| compound | system | method | remark | result |
|---|---|---|---|---|
| amorphous InGaZnO₄ cooled from the melt at 3 K/ps | In atom (bonded to 5 O at 2.02 to 2.21 Å), defect-free, melt-quenched sample 4 | HSE06 on r2SCAN geometries | such values missed their lab check, which had only other elements; a learned potential made the glass | ¹¹⁵In C_Q -281 MHz |
| amorphous In-Zn oxide (In:Zn = 1:1) | In atom (bonded to 5 O; 2.83 Å from the defect) at an O vacancy (charge 0; the missing O was bonded to 3 In and 1 Zn; nearest metals In at 2.0 Å, In at 2.4 Å, Zn at 2.6 Å, In at 2.8 Å and Zn at 3.4 Å) | LAK on r2SCAN geometries | such values missed their lab check, which had only other elements; a learned potential made the glass; the sign means little, as η is near 1 | ¹¹⁵In C_Q 340 MHz |
| amorphous 4:1:1 indium-gallium-zinc oxide | In atom (bonded to 6 O; 3.57 Å from the defect) at interstitial H (charge +1; as a hydroxyl; nearest metals In at 2.5 Å, In at 2.6 Å, In at 2.8 Å, Ga at 3.1 Å and In at 3.1 Å) | LAK on r2SCAN geometries | such values missed their lab check, which had only other elements; a learned potential made the glass | ¹¹⁵In C_Q 119 MHz |
| a-InGaO (In:Ga = 3:1) | In atom (bonded to 6 O; 3.69 Å from the defect) at an O vacancy holding two H (charge +2; as one H on metal and a hydroxyl; the missing O was bonded to 2 In and 2 Ga; nearest metals Ga at 2.0 Å, In at 2.2 Å, Ga at 2.2 Å, In at 2.7 Å and Ga at 3.4 Å) | HSE06 on r2SCAN geometries | such values missed their lab check, which had only other elements; a learned potential made the glass | ¹¹⁵In C_Q -267 MHz |
| a-InGaO (In:Ga = 1:1) | In atom (bonded to 6 O at 2.02 to 2.47 Å), defect-free, melt-quenched sample 1 | r2SCAN meta-GGA | such values missed their lab check, which had only other elements; a learned potential made the glass | ¹¹⁵In C_Q -282 MHz; EFG tensor asymmetry 0.21 |
| amorphous In-Ga-Zn oxide (In:Ga:Zn = 1:1:2) | In atom (neighbours O at 2.17, 2.24, 2.27, 2.31 and 2.37 Å; H at 1.76 Å; nearest metal In at 3.33 Å; 1.76 Å from the defect) at an O vacancy holding two H (charge 0; as two H on metals; the missing O was bonded to 2 In and 2 Zn; nearest metals Zn at 1.8 Å, In at 2.2 Å, In at 2.4 Å, Zn at 3.0 Å and Ga at 3.4 Å) | LAK on r2SCAN geometries | such values missed their lab check, which had only other elements; a learned potential made the glass | ¹¹⁵In C_Q -345 MHz; EFG tensor asymmetry 0.38 |
| amorphous 10:1:1 indium-gallium-zinc oxide | In atom (bonded to 6 O; 3.07 Å from the defect) at interstitial H (charge -1; as a hydroxyl; nearest metals Ga at 2.4 Å, In at 2.8 Å, In at 3.0 Å, In at 3.1 Å and In at 3.1 Å) | LAK on r2SCAN geometries | such values missed their lab check, which had only other elements; a learned potential made the glass; metals trap two of the electrons, and in HSE06 such forms are almost never as stable as charge +1; includes a lasting rearrangement of the glass | ¹¹⁵In C_Q 125 MHz |
| amorphous 3:2:1 indium-gallium-zinc oxide | In atom (with a share of the trapped electrons; neighbours O at 2.20, 2.21, 2.30, 2.31 and 2.33 Å; nearest metal In at 2.85 Å; 4.74 Å from the defect) at interstitial H (charge -1; as a hydroxyl; nearest metals Zn at 2.6 Å, Ga at 2.6 Å, In at 2.8 Å, Ga at 2.9 Å and Zn at 3.3 Å) | LAK on r2SCAN geometries | such values missed their lab check, which had only other elements; a learned potential made the glass; metals trap two of the electrons, and in HSE06 such forms are almost never as stable as charge +1; includes a lasting rearrangement of the glass | ¹¹⁵In C_Q 214 MHz; EFG tensor asymmetry 0.64 |
| amorphous In2O3 | In atom (bonded to 6 O at 2.08 to 2.54 Å), defect-free, quenched sample 1 | r2SCAN meta-GGA | such values missed their lab check, which had only other elements; a learned potential made the glass; the sign means little, as η is near 1 | ¹¹⁵In C_Q 139 MHz; EFG tensor asymmetry 0.94 |
| amorphous In-Ga-Zn oxide (In:Ga:Zn = 3:1:1) | In atom (bonded to 7 O; 3.68 Å from the defect) at an O vacancy holding one H (charge -1; as H on metal; the missing O was bonded to 2 In and 2 Zn; nearest metals Ga at 1.6 Å, In at 1.6 Å, Zn at 2.1 Å, Ga at 3.2 Å and Zn at 3.4 Å) | LAK on r2SCAN geometries | such values missed their lab check, which had only other elements; a learned potential made the glass; it may ionize in a larger cell; metals trap two of the electrons, and in HSE06 such forms are almost never as stable as charge +1; the sign means little, as η is near 1 | ¹¹⁵In C_Q -182 MHz |
| amorphous In-Ga-Zn oxide (In:Ga:Zn = 3:1:2) | In atom (bonded to 6 O; 3.69 Å from the defect) at an O vacancy holding one H (charge +1; as H on metal; the missing O was bonded to 3 In and 1 Zn; nearest metals Zn at 2.0 Å, In at 2.2 Å, In at 2.5 Å, In at 2.5 Å and In at 3.6 Å) | LAK on r2SCAN geometries | such values missed their lab check, which had only other elements; a learned potential made the glass | ¹¹⁵In C_Q 113 MHz |
| a-InZnO (In:Zn = 2:1) | In atom (bonded to 6 O; 3.77 Å from the defect) at interstitial H (charge -1; as H on metal; nearest metals In at 1.8 Å, In at 2.1 Å, In at 2.7 Å, Zn at 3.1 Å and Zn at 3.4 Å) | HSE06 on r2SCAN geometries | such values missed their lab check, which had only other elements; a learned potential made the glass; usually not the lowest form at this charge | ¹¹⁵In C_Q -235 MHz |
| amorphous In-Ga-Zn oxide (In:Ga:Zn = 4:2:3) | In atom (bonded to 6 O; 2.73 Å from the defect) at interstitial H (charge -1; as a hydroxyl; nearest metals Zn at 2.3 Å, Zn at 2.5 Å, Zn at 2.7 Å, In at 2.7 Å and In at 2.8 Å) | r2SCAN meta-GGA | such values missed their lab check, which had only other elements; a learned potential made the glass; it may ionize in a larger cell; metals trap two of the electrons, and in HSE06 such forms are almost never as stable as charge +1 | ¹¹⁵In C_Q -163 MHz; EFG tensor asymmetry 0.57 |
| a-InGaO (In:Ga = 2:1) | In atom (bonded to 5 O; 2.77 Å from the defect) at an O vacancy holding two H (charge 0; as two H on metals; the missing O was bonded to 4 In; nearest metals In at 2.1 Å, In at 2.2 Å, In at 2.6 Å, In at 2.6 Å and In at 3.5 Å) | HSE06 on r2SCAN geometries | such values missed their lab check, which had only other elements; a learned potential made the glass | ¹¹⁵In C_Q 208 MHz |
| amorphous In-Ga-Zn oxide (In:Ga:Zn = 2:1:3) | In atom (bonded to 5 O at 2.05 to 2.21 Å), defect-free, quenched sample 1 | LAK on r2SCAN geometries | such values missed their lab check, which had only other elements; a learned potential made the glass; the sign means little, as η is near 1 | ¹¹⁵In C_Q 276 MHz |
| amorphous 5:1:3 indium-gallium-zinc oxide | In atom (bonded to 4 O; to 5 O without the defect; 2.19 Å from the defect) at an O vacancy (charge 0; the missing O was bonded to 4 In; nearest metals In at 1.8 Å, In at 2.2 Å, In at 2.3 Å, In at 2.5 Å and In at 3.7 Å) | HSE06 on r2SCAN geometries | such values missed their lab check, which had only other elements; a learned potential made the glass | ¹¹⁵In C_Q 279 MHz |
| amorphous 2:2:1 indium-gallium-zinc oxide | In atom (bonded to 6 O; 2.75 Å from the defect) at interstitial H (charge +1; as a hydroxyl; nearest metals In at 2.3 Å, In at 2.6 Å, In at 2.7 Å, In at 2.7 Å and Ga at 3.0 Å) | r2SCAN meta-GGA | such values missed their lab check, which had only other elements; a learned potential made the glass; includes a lasting rearrangement of the glass; the sign means little, as η is near 1 | ¹¹⁵In C_Q -136 MHz; EFG tensor asymmetry 0.99 |
| amorphous In-Ga-Zn oxide (In:Ga:Zn = 2:1:1) | In atom (bonded to 4 O; 3.44 Å from the defect) at an O vacancy holding one H (charge -1; as H on metal; the missing O was bonded to 3 In and 1 Zn; nearest metals Zn at 1.8 Å, In at 2.2 Å, In at 2.7 Å, In at 2.8 Å and In at 3.4 Å) | LAK on r2SCAN geometries | such values missed their lab check, which had only other elements; a learned potential made the glass; it may ionize in a larger cell; metals trap two of the electrons, and in HSE06 such forms are almost never as stable as charge +1 | ¹¹⁵In C_Q -299 MHz |